Calculations on Ti3Co2IrAl6 (Cmmm) with rev-vdW-DF2 yield an energy of formation of -0.56 eV/atom.